Calculated properties

amorphous Ga-Zn oxide (Ga:Zn = 1:1), Ga atom (bonded to 4 O; 3.84 Å from the defect) at interstitial H (charge +1; as a hydroxyl; nearest metals Ga at 2.3 Å, Ga at 2.3 Å, Zn at 2.4 Å, Ga at 2.7 Å and Zn at 3.0 Å) | HSE06 on r2SCAN geometries (remark: such values missed their lab check; a learned potential made the glass; includes a lasting rearrangement of the glass) | ⁷¹Ga quadrupolar coupling constant C_Q 12.5 MHz
thermal ALD of CoSi2 on Co/Si-terminated CoSi2(110) from Co(EtCp)2, then Si3H8, doses: 10 Pa for 2 s then 100 Pa for 10 s, with 5 s purges | a mean-field microkinetic model on rev-vdW-DF2 (worse than guessing on published processes) (remark: this model missed its lab check; growth from the precursor alone may be false; the model has no sink for the precursor's carbon, so any that stays limits growth; no growth of CoSi2, with solid SiC favoured; that may be false, as this functional puts deposition too far uphill) | net Co GPC at 200 °C 0.00 atoms/nm² | net Si GPC at 200 °C 0.00 atoms/nm²
0.25 ML O(fcc)/Ir(111)-(2×2), O atom (in C3CoNO4; bonded to C; O-C 1.13 Å) of reacted Co(CO)3(NO) (split into C2CoNO3 (on Ir) and CO (on Ir and O)), coverage 0.98 per nm² | RPBE ΔSCF on r2SCAN+rVV10 geometries (remark: its lab check passed, but had no case like this; other products may be lower; a charge-transfer final state, so the main line may lie higher) | O 1s BE (vs. E_F, one-point calibration to experiment) 532.74 eV
sapphire (Al2O3), La-Y pair (La_Al–Y_Al), charge -1, spin 1/2, about C1 symmetry, nucleus: O with 3 Al at 1.78 to 1.97 Å and 1 La at 2.18 Å, 3.19 Å from the atom with the most spin | DD-PBE0 on HSE06 geometries | ¹⁷O isotropic hyperfine coupling constant -61.5 MHz | axial component of the ¹⁷O hyperfine tensor, (A∥ − A_iso)/2 -7.44 MHz | electric quadrupole interaction constant eQV_zz/h of O-17 3.62 MHz | spin density integrated over the atom's Voronoi cell 0.112 electrons
the reaction H2O2* → 2 OH* on Co(0001) | rev-vdW-DF2 (remark: not checked against measurements) | ΔE_rxn (species adsorbed separately) -4.02 eV
a-InGaZnO (In:Ga:Zn = 2:1:2), O atom (bonded to 2 In and 1 Zn; 3.94 Å from the defect) at interstitial H (charge -1; as H on metal; nearest metals Zn at 1.7 Å, Ga at 2.0 Å, Zn at 2.0 Å, Ga at 3.1 Å and Zn at 3.2 Å) | r2SCAN (remark: such values missed their lab check; a learned potential made the glass; usually not the lowest form at this charge) | ¹⁷O quadrupolar coupling constant C_Q 5.46 MHz | asymmetry parameter η of the electric field gradient tensor 0.81
rock-salt PbSe, Au in an interstitial position (Au_i), with the pure elements as reservoirs | HSE06 (remark: a lower state may be missing; not checked against measurements) | defect formation energy with E_F halfway between the VBM and CBM 1.32 eV | favoured charge state with the Fermi energy at the middle of the band gap 1 e | E_f(q = +1, E_F = E_VBM) 0.96 eV
a-InGaZnO (In:Ga:Zn = 2:1:3), O atom (bonded to 3 In and 1 Zn; 3.84 Å from the defect) at interstitial H (charge -1; as H on metal; nearest metals Zn at 1.7 Å, Zn at 1.9 Å, Zn at 2.5 Å, Zn at 2.8 Å and Zn at 3.1 Å) | HSE06 on r2SCAN geometries (remark: such values missed their lab check; a learned potential made the glass; usually not the lowest form at this charge; includes a lasting rearrangement of the glass) | ¹⁷O quadrupolar coupling constant C_Q -2.89 MHz
vapor-phase abstraction reaction of AlH(CH3)2 with bromine atoms producing AlH(CH2)(CH3) and HBr | PW6B95-D3(BJ)//ωB97X-D3(BJ) | ΔH_r(T = 298 K) 47.2 kJ mol⁻¹
hexagonal La2O3 [P-3m1], Ge on La's site, net spin 0 μB at charge -1 and 1 μB at charge -2 | DD-r2SCAN (remark: one charge is never the lowest (negative U); one vibration describes it poorly; from an extrapolated curve; such barriers missed their lab check, and real ones can be far lower) | height of the crossing point above the initial-state minimum in the configuration coordinate diagram, electron capture at q = -1 0.37 eV | Marcus barrier for electron capture in charge state -1 0.22 eV
clean monoclinic HfO2(001) slab, surface Hf atom (bonded to 5 O, and to O of the adsorbate; 0.8 Å below the adsorbate-free surface's top heavy atom; one of 2 alike) beside intact adsorbed O3, coverage 0.95 per nm² | r2SCAN on r2SCAN+rVV10 geometries (remark: the surface is metastable, as it has a lower form; at best metastable, as a reacted form is lower; a bond of the surface opens) | Bader atomic charge q(Hf) in the electronic ground state 2.65 e | final-state partial charge on Hf from Bader analysis, including the charge of the core hole 2.78 e | highest minus lowest initial-state Hf 4f7/2 core-level shift (CLS) among like atoms 0.18 eV
HfZrO4 [Pc], Al on Zr's site next to Sc on Hf's site, polar orthorhombic phase, Hf and Zr in alternate (001) planes, charge -1, spin 1/2, about C1 symmetry, nucleus: O with 1 Al at 1.94 Å, 1 Sc at 2.41 Å and 1 Zr at 2.41 Å, with the most spin | DD-PBE0 on HSE06 geometries (remark: this charge is never the stable one) | ¹⁷O isotropic hyperfine coupling constant -46.9 MHz | axial component of the ¹⁷O hyperfine tensor, (A∥ − A_iso)/2 -125 MHz | electric quadrupole interaction constant eQV_zz/h of O-17 -13.7 MHz | spin density integrated over the atom's Voronoi cell 0.838 electrons
V_Ga near the Al2SiO5/GaN(0001) interface, 1.5 Å into the GaN from interface 2, the N face, (000-1), of GaN against Al2SiO5, at a site bonded to 4 N | HISS (remark: one site in one model; the defect moves or rebonds away from this site; includes a wider rearrangement of the stack; not converged with the cell's size; the same calculation in HSE06 missed its lab check) | effective electron correlation energy, U_eff, of the defect in charge state +3 0.67 eV | effective electron correlation energy, U_eff, of the defect in charge state +2 0.67 eV
transition state 2 for aqueous-phase rupture of the Si–Ge bond by H₂O with NH3 assistance in a SiH(GeH3)2-GeH3 cluster representing SiGe, 3 further explicit waters, etchant at 1 mol/L, direct path with no adduct; at this point: H transfer | ωB97M-V/SMD//B3LYP-D4 | intrinsic atomic orbital partial charge on the central silicon atom 0.75 e | IAO atomic charge on the departing Ge atom -0.12 e
bare monoclinic ZrO2(-111), C atom (bonded to O and Co) of intact adsorbed CoCp(CO)2, coverage 0.75 per nm² | r2SCAN on r2SCAN+rVV10 geometries (remark: less sure, as electrons probably drifted into a level that the hole pulls down) | final-state partial charge on C from Bader analysis, including the charge of the core hole 0.20 e | change in adsorbate Bader electron population from the ground state to the core-hole state (overestimates electron transfer) 0.24
insertion channel of the gas-phase GeH2 + SiH2Cl2 reaction leading to GeH3SiHCl2 | ωB97M-V//ωB97X-D3(BJ) | ΔH_r(T = 298 K) -165.4 kJ mol⁻¹ | Δ_rG(100 °C, 1 bar) -111.3 kJ mol⁻¹ | Δ_rG(200 °C, 1 bar) -96.5 kJ mol⁻¹ | Δ_rG(300 °C, 1 bar) -81.8 kJ mol⁻¹ | Δ_rG(400 °C, 1 bar) -67.2 kJ mol⁻¹
cubic Al3InP4 [P-43m], substitutional Ta on the In site (Ta_In), an ordered alloy | DD-RSH-CAM | emission bandwidth at room temperature for hole capture by a center of charge 0 0.24 eV
N2H4(ad) → NH2NH(ad) + H(ad) on EtCp/Ru(10-15) (EtCp precoverage 1.8 × 10¹⁴ cm⁻²), 1.69 nm² cell | harmonic transition-state theory on RPBE//rev-vdW-DF2 (remark: any barrier to entering the layer is left out) | log₁₀ of the reaction probability per gas-surface collision at 300 °C, without blocking by the layer -5.3
first transition state in the aqueous cleavage of the Si-Si bond of Si(SiH3)(OH)2-SiH3 (a cluster model of silicon) by F⁻, 6 further explicit waters, etchant at 1 mol/L, associative path; at this point: Si-F forms | B3LYP-D4/C-PCM | interatomic distance r(Si-Si) for the bond to the departing group 2.380 Å | magnitude of the imaginary vibrational frequency 130 cm⁻¹ | forming Si–F bond distance 2.162 Å | angle of the bond being formed to the leaving-group bond 176 degrees
gaseous W(CO)4(PMe3)⁻, anion of: tetracarbonyl(trimethylphosphine)tungsten | ωB97M-V//ωB97X-D3(BJ) | spin degeneracy of the electronic ground state 2
rutile O2Sn, N-N pair (N_O–N_O), charge 0, spin 1, about C2h symmetry, nucleus: O with 3 Sn at 2.06 to 2.08 Å, 2.92 Å from the atom with the most spin, mean of 4 alike | r2SCAN on HSE06 geometries (remark: in a test radical the isotropic part was over 25% off the all-electron value) | ¹⁷O isotropic hyperfine coupling constant -1.88 MHz | axial component of the ¹⁷O hyperfine tensor, (A∥ − A_iso)/2 -2.21 MHz
alpha-quartz GeO2 [P3121], Al-N pair (Al_Ge–N_O), charge +1, spin 1/2, about C1 symmetry, nucleus: Ge with 4 O at 1.71 to 1.77 Å, 4.21 Å from the atom with the most spin | PBEsol on HSE06 geometries (remark: the sign means little, as η is near 1) | germanium-73 quadrupole coupling constant (QCC) -21.5 MHz
4H-SiC [P63mc], Hg on Si's site, 4H polytype, charge -1, spin 1/2, on the hexagonal site of Si, about C1 symmetry, nucleus: Si with 4 C at 1.85 to 1.89 Å, 1.85 Å from the atom with the most spin | DD-PBE0 on HSE06 geometries | spin density integrated over the atom's Voronoi cell 0.012 electrons
the aqueous cleavage of the Si-N bond of SiF2-NH in the ring SiF2NH(SiH2NH) (a cluster model of silicon nitride) by water (helped by H3PO4), 3 further explicit waters, etchant at 1 mol/L, associative path | r2SCAN-D4/SMD//B3LYP-D4 (remark: this method missed its lab check) | Gibbs energy change ΔG for forming the prereaction complex from the separated reactants at 25 °C 17.0 kJ mol⁻¹ | first transition-state free energy referenced to the reactants at infinite separation (silicon–oxygen bond formation, 25 °C) 23.5 kJ mol⁻¹ | ΔG of the first intermediate (adduct) vs. separated reactants at 25 °C 12.0 kJ mol⁻¹ | Gibbs free energy of TS2 (3 H transfers) relative to the separated reactants at 25 °C 17.0 kJ mol⁻¹ | Gibbs free energy of the second intermediate (adduct) relative to the separated reactants at 25 °C -69.1 kJ mol⁻¹ | ΔG(isolated reactants → TS3) at 25 °C with the Si-O bond forming in TS3 -30.9 kJ mol⁻¹
ZnF2(110), reaction Zn(OH)* + F* → Zn vacancy + ZnF(OH)(g) at a top Zn atom (originally bonded to 5 F), 1.65 nm² cell | rev-vdW-DF2//r2SCAN+rVV10 (remark: not checked against measurements) | desorption energy of the etching product 3.38 eV
gas-phase protolysis Ti(N(CH3)2)3Cp + N2H4 → Ti(N(CH3)2)3(NH2NH) + CpH | transition-state theory with Eckart tunneling on ωB97M-V//ωB97X-D3(BJ) (remark: this method missed its lab check on rates; part of the path wasn't followed, so the barrier may be higher) | high-pressure-limit log₁₀(reaction efficiency per collision) at 100 °C -17.1 | high-pressure-limit log₁₀(reaction efficiency per collision) at 200 °C -14.8 | high-pressure-limit log₁₀(reaction efficiency per collision) at 300 °C -13.2 | high-pressure-limit log₁₀(reaction efficiency per collision) at 400 °C -12.1
RuO2 (110) surface, no adsorbates, etch step *OH + *OH → *O + H2O(g) (H2O forming from OH and a neighbouring OH; once the site has reacted with 2 HBr), 1.18 nm² cell | rev-vdW-DF2//r2SCAN+rVV10 (remark: not checked against measurements; its electronic state is in doubt; other bonds change too; r2SCAN+rVV10's magnetism here may be an artefact; the initial surface may have a lower form) | reaction energy to separated products at the most favourable site found 1.68 eV
substitutional Ni–V_Ru pair diffusion along the Σ3 (111)[1-10] symmetric tilt grain boundary in CsCl-type RuAl | PBEsol (remark: not checked against measurements) | migration energy barrier in the [1-10] direction 2.27 eV | migration energy barrier in the [11-2] direction 2.27 eV | excess migration barrier over bulk for the easiest direction 0.02 eV | migration barrier in the easiest direction minus the bulk's, plus the segregation energy -0.91 eV
a-InGaZnO (In:Ga:Zn = 2:1:1), O atom (bonded to 1 Ga and 2 Zn; 3.71 Å from the defect) at an O vacancy (charge +2; the missing O was bonded to 3 In and 1 Ga; nearest metals In at 2.2 Å, In at 2.3 Å, Ga at 2.4 Å, In at 2.5 Å and In at 3.3 Å) | r2SCAN (remark: not checked against measurements; a learned potential made the glass; without the cell's charged background, about 0.2 eV higher per unit of positive charge; with the core hole its sign may differ) | initial-state O 1s core-level shift (CLS) from the mean O binding energy in the defect-free film -0.60 eV | initial-state O 1s core-level shift (CLS) from the same atom's binding energy in the pristine structure 0.30 eV
the reaction (Cp)* → cyclo[CCHCHCHCH]* + H* on Al-terminated NiAl(100) | r2SCAN+rVV10//rev-vdW-DF2 (remark: the same calculation in rev-vdW-DF2 missed its lab check; a much lower path may exist) | activation energy (E_a) relative to the adsorbed reactant state 1.56 eV
the gas-phase reaction Hf(CH3O)(MeCp)2(CH3) + B(OH)(OSiH3)2 → Hf(OB(OSiH3)2)(CH3O)(MeCp)2 + CH4, second reactant: a molecular model of boron's hydroxyl; surface modeled: silica | ωB97X-D3(BJ) | length of the new hydrogen–carbon bond in the second reaction product 1.10 Å | Mayer bond order of the second product's new hydrogen–carbon bond 1.00
a Ge dangling bond (backed by two Ge and one O) near the interface of HfO2 on Ge(001), 0.4 Å into the Ge from interface 2, the lower (001) face of Ge against HfO2, total charge 0, reaction: Ge-H + H′2 → Ge-H′ + HH′ | RPBE (remark: one path at one site in one model; an end point may not be fully relaxed; more than one step, with one saddle converged; not checked against measurements) | E_TS − [E(neutral passivated site) + E(H2, gas)] 1.43 eV